- InGaP2 (space group Cmmm): SevenNet-l3i5 (machine-learned potential) alloy formation enthalpy from the P42/mnm parent compounds GaP and InP 10.13 meV atom⁻¹